DFT results

crystal & case & functional & remark & result \\
\hline
clean Ru(0001) surface & F atom (bonded to Mo) of intact adsorbed MoF6, surface concentration Γ = 0.99 nm⁻² & PBEsol ΔSCF on r2SCAN+rVV10 geometries & its lab check passed, but had no case like this; at best metastable, as a reacted form is lower & binding energy Eb of the fluorine 1s level with respect to the Fermi energy after calibration to one experimental line 682.98 eV \\
hydroxylated m-HfO2(-111) slab with 2.3 singly coordinated and 2.3 bridge-bonded OH groups per nm² of surface & F atom (bonded to W, and to Hf of the surface; one of 3 alike) of intact adsorbed WF6, surface concentration Γ = 0.76 nm⁻² & PBEsol ΔSCF on r2SCAN+rVV10 geometries & its lab check passed, but had no case like this & F 1s XPS binding energy referred to the vacuum level of the surface before adsorption and calibrated to a single measured peak 690.03 eV \\
gaseous molybdenum hexafluoride (MoF6) & F atom (bonded to Mo; one of 6 alike), molecule in isolation & r2SCAN ΔSCF on r2SCAN+rVV10 geometries & its lab check passed, but lacked some of these elements & EB(F 1s) (E_vac = 0, calibrated to one experimental line) 693.14 eV; F 1s core-level shift with respect to H-bound F in gaseous HF -1.17 eV; initial-state contribution to the F 1s core-level shift relative to F bonded to H in gas-phase HF 1.64 eV; final-state effect on the F 1s core-electron binding energy shift from F bonded to H in gaseous HF -2.81 eV \\
TiN(111) with a mixed O/OH termination (O:OH = 2:1) filling all sites of the next N layer & F atom (bonded to Hf) of intact adsorbed HfF4, surface concentration Γ = 1.08 nm⁻² & PBEsol ΔSCF on r2SCAN+rVV10 geometries & its lab check passed, but had no case like this; an idealized termination; the hole is probably overscreened in this small cell; a charge-transfer final state, so the main line may lie higher & binding energy Eb of the fluorine 1s level with respect to the Fermi energy after calibration to one experimental line 685.28 eV \\
β-Si3N4 (0001) with surface densities of 6.0 nm⁻² for NH2 and 6.0 nm⁻² for NH & F atom (in F4H2MoN; bonded to Mo; accepting an H bond from N; one of 3 alike) of the adsorbed product of the step N-MoF5* + NH3 → N-MoF4(NH2)* + HF (earlier: MoF6 binds at N-H and loses F as HF), surface concentration Γ = 0.67 nm⁻² & PBEsol ΔSCF on r2SCAN+rVV10 geometries & its lab check passed, but had no case like this; the product may have lower forms & F 1s XPS binding energy referred to the vacuum level of the surface before adsorption and calibrated to a single measured peak 687.77 eV \\
(111) face of silicon whose topmost atoms each carry a single hydrogen atom & F atom (in ClF, which has no bond to the surface; bonded to Cl) of reacted ClF3 (split into ClF (with no bond to the surface) and 2 × F (on Si)), surface concentration Γ = 0.87 nm⁻² & r2SCAN ΔSCF on r2SCAN+rVV10 geometries & other products may be lower; less sure, as electrons probably drifted into a level that the hole pulls down; a charge-transfer final state, so the main line may lie higher & F 1s XPS binding energy referred to the vacuum level of the surface before adsorption and calibrated to a single measured peak 689.53 eV \\
hydroxylated α-Al2O3(0001) (15.3 bridging OH/nm²) & F atom (bonded to Nb; accepting an H bond from O; one of 5 alike) of intact adsorbed NbF5, surface concentration Γ = 0.73 nm⁻² & r2SCAN ΔSCF on r2SCAN+rVV10 geometries & its lab check passed, but had no case like this; a bond of the surface opens; less sure, as electrons probably drifted into a level that the hole pulls down & F 1s XPS binding energy referred to the vacuum level of the surface before adsorption and calibrated to a single measured peak 690.07 eV \\
bare monoclinic ZrO2(-111) & F atom (bonded to Zr of the surface) of reacted WF6 (split into F5W (on O and Zr) and F (on Zr)), coverage 0.75 per nm² & r2SCAN ΔSCF on r2SCAN+rVV10 geometries & its lab check passed, but had no case like this; other products may be lower & F 1s XPS binding energy referred to the vacuum level of the surface before adsorption and calibrated to a single measured peak 688.52 eV \\
Ir(111) slab with a p(2×2) array of O adatoms in threefold fcc positions (¼ monolayer) & F atom (bonded to Ir of the surface) of reacted CF2 (split into CF (on Ir and O) and F (on Ir)), surface concentration Γ = 0.98 nm⁻² & r2SCAN ΔSCF on r2SCAN+rVV10 geometries & its lab check passed, but had no case like this; other products may be lower & binding energy Eb of the fluorine 1s level with respect to the Fermi energy after calibration to one experimental line 681.88 eV \\
dried amorphous SiO2 surface with strained, exposed Si and a free OH density of 1.4 nm⁻² & F atom (in ClF; bonded to Cl) of reacted ClF3 (split into ClFO (with O from the slab, with no bond to the surface) and 2 × F (on Si)), surface concentration Γ = 0.69 nm⁻² & HSE06 ΔSCF on r2SCAN+rVV10 geometries & its lab check passed, but had no case like this; one small patch, and a learned potential made the glass; the surface is metastable, as it has a lower form; other products may be lower; less sure, as electrons probably drifted into a level that the hole pulls down & F 1s XPS binding energy referred to the vacuum level of the surface before adsorption and calibrated to a single measured peak 692.52 eV \\
gaseous gallium trifluoride (GaF3) & F atom (bonded to Ga; one of 3 alike), molecule in isolation & RPBE ΔSCF on r2SCAN+rVV10 geometries & its lab check passed, but lacked some of these elements & EB(F 1s) (E_vac = 0, calibrated to one experimental line) 692.63 eV; F 1s core-level shift with respect to H-bound F in gaseous HF -1.68 eV \\
amorphous InGaZn4O7 capped with amorphous Al2O3 & added F atom (bonded to 2 Al at 1.75 to 1.96 Å with an angle of 100°; 1.8 Å into the amorphous Al2O3 from the interface) at an O vacancy with added 2 F (charge 0; 0.9 Å into the amorphous Al2O3 from the interface) in a stack & r2SCAN ΔSCF on HSE06 geometries & atoms' shifts narrowly missed their lab check; one small model of the interface & EB(F 1s) with respect to the VBM of a-InGaZn4O7, calibrated with a single experimental peak 684.22 eV \\
bare Rh(111) & F atom (bonded to Mo; F-Mo 1.87 Å) of intact adsorbed MoF6, coverage 1.01 per nm² & RPBE ΔSCF on r2SCAN+rVV10 geometries & its lab check passed, but had no case like this; a charge-transfer final state, so the main line may lie higher & binding energy Eb of the fluorine 1s level with respect to the Fermi energy after calibration to one experimental line 682.88 eV \\
gaseous fluorotrimethylsilane (SiMe3F) & F atom (bonded to Si), isolated molecule & r2SCAN ΔSCF on r2SCAN+rVV10 geometries & - & EB(F 1s) (E_vac = 0, calibrated to one experimental line) 691.86 eV; F 1s core-level shift with respect to H-bound F in gaseous HF -2.45 eV; initial-state contribution to the F 1s core-level shift relative to F bonded to H in gas-phase HF -0.81 eV; final-state effect on the F 1s core-electron binding energy shift from F bonded to H in gaseous HF -1.64 eV \\
bare C54-TiSi2(001) & F atom (bonded to Ti of the surface) of reacted octafluorocyclobutane (split into F (on Ti), C4F5 (on Ti) and 2 × F (on Si and Ti)), coverage 0.64 per nm² & RPBE ΔSCF on r2SCAN+rVV10 geometries & its lab check passed, but had no case like this; the thin slab distorts; the surface is metastable, as it has a lower form; other products may be lower & binding energy Eb of the fluorine 1s level with respect to the Fermi energy after calibration to one experimental line 683.54 eV \\
amorphous InGaZnO4 capped with amorphous HfO2 & added F atom (bonded to 2 Hf at 2.06 to 2.26 Å with an angle of 119°; 2.7 Å into the amorphous HfO2 from the interface) at an O vacancy with added 2 F (charge +2; 0.9 Å into the amorphous HfO2 from the interface) in a stack & r2SCAN ΔSCF on HSE06 geometries & atoms' shifts narrowly missed their lab check; one small model of the interface; includes a wider rearrangement of the stack; atoms move off their sites & EB(F 1s) with respect to the VBM of a-InGaZnO4, calibrated with a single experimental peak 683.12 eV \\
hydroxylated wurtzite ZnO(0001), with 5.6 bridging OH per nm² & F atom (bonded to Zn of the surface; accepting 2 H bonds from O) of reacted HF (split into F (on Zn) and H (on O)), coverage 0.92 per nm² & r2SCAN ΔSCF on r2SCAN+rVV10 geometries & its lab check passed, but had no case like this; the slab has an unscreened polarization field; the slab's own field lowers the top's lines by roughly 0.2 eV against the substrate's; other products may be lower & F 1s XPS binding energy referred to the vacuum level of the surface before adsorption and calibrated to a single measured peak 686.86 eV \\
bare NiAl(110) surface & F atom (bonded to 2 Al of the surface) of reacted hexafluorobutadiene (split into 2 × F (on Al) and C4F4 (on Al and Ni)), surface concentration Γ = 1.08 nm⁻² & r2SCAN ΔSCF on r2SCAN+rVV10 geometries & its lab check passed, but had no case like this; other products may be lower & binding energy Eb of the fluorine 1s level with respect to the Fermi energy after calibration to one experimental line 684.94 eV \\
clean Si-Co-Si trilayer-terminated CoSi2(111) & F atom (in F3Si; bonded to Si; one of 3 alike) of reacted SiF4 (split into F3Si (on Co) and F (on Si)), surface concentration Γ = 0.91 nm⁻² & RPBE ΔSCF on r2SCAN+rVV10 geometries & its lab check passed, but had no case like this; other products may be lower & binding energy Eb of the fluorine 1s level with respect to the Fermi energy after calibration to one experimental line 685.03 eV \\
clean Mo(110) surface & F atom (in F5W; bonded to W, and to Mo of the surface; one of 4 alike) of the adsorbed product of the step WF6 → WF5* + F*, surface concentration Γ = 0.89 nm⁻² & PBEsol ΔSCF on r2SCAN+rVV10 geometries & its lab check passed, but had no case like this; the product may have lower forms & binding energy Eb of the fluorine 1s level with respect to the Fermi energy after calibration to one experimental line 684.75 eV \\
clean Al(111) surface & F atom (bonded to Al of the surface) of reacted CF2 (split into CF (on Al) and F (on Al)), surface concentration Γ = 0.91 nm⁻² & r2SCAN ΔSCF on r2SCAN+rVV10 geometries & its lab check passed, but had no case like this; other products may be lower & binding energy Eb of the fluorine 1s level with respect to the Fermi energy after calibration to one experimental line 683.79 eV \\